Calculated properties

CdI2-type titanium ditelluride by r²SCAN+D3(BJ) → average DOS within approximately ±0.2 eV of the Fermi level 0.423 states/eV per atom, ⟨vF⟩ 4.037 10⁵ m/s
Ni₂Ru₃ (No. 71) by rev-vdW-DF2 → average DOS within approximately ±0.2 eV of the Fermi level 1.368 states/eV per atom
Cu₆Si (No. 166) by r²SCAN+SOC → average DOS within approximately ±0.2 eV of the Fermi level 0.274 states/eV per atom
Pt2B (P63/mmc) by LDA+SOC → average DOS within approximately ±0.2 eV of the Fermi level 0.564 states/eV per atom
BaZn₂Al (No. 63) by OFR2 → average DOS within approximately ±0.2 eV of the Fermi level 0.505 states/eV per atom
Ru₃Co₅ (No. 65) by LDA → average DOS within approximately ±0.2 eV of the Fermi level 1.655 states/eV per atom, spin polarisation in the vicinity of the Fermi level -1.00 %, maximum local spin moment 1.251 μ_B
TaC (tantalum carbide) (No. 63) by TM → average DOS within approximately ±0.2 eV of the Fermi level 0.269 states/eV per atom, ⟨vF⟩ 7.236 10⁵ m/s
NbRh (No. 123) by TM → average DOS within approximately ±0.2 eV of the Fermi level 0.829 states/eV per atom, ⟨vF⟩ 5.999 10⁵ m/s